Q: What does r2SCAN give for the (100) face of Sr2Ru2Ge2N (C2/m) (top layer half a layer of N, then Sr)?
A: The azimuthally averaged tensile surface stress is 0.5 N/m.